Calculated properties

Zr₆MnSb₂ [#189] was studied in DFT-r2SCAN, where its calculated energy gap including spin-orbit interaction equals 0.00 eV.

NiPd₅Au₂ [#55] was studied in DFT-r2SCAN, where its calculated energy gap including spin-orbit interaction equals 0.00 eV.

ordered Hf₀.₅Ti₁.₅N [#12] was studied in DFT-r2SCAN, where its calculated energy gap including spin-orbit interaction equals 0.00 eV.

Zr2Ir3Al [P63/mmc] was studied in DFT-r2SCAN, where its calculated energy gap including spin-orbit interaction equals 0.00 eV.

CaPdSn₂ [#11] was studied in DFT-r2SCAN, where its calculated energy gap including spin-orbit interaction equals 0.00 eV.

HfRu₄Sn₃ [#139] was studied in DFT-HSE06, where its calculated energy gap including spin-orbit interaction equals 0.00 eV.

Within DFT-r2SCAN, Sc₃Ir₂Si₄ [#62] is found to have a calculated energy gap including spin-orbit interaction of 0.00 eV.

Within DFT-HSE06, CuIrS₄ [#14] is found to have a calculated energy gap including spin-orbit interaction of 0.00 eV.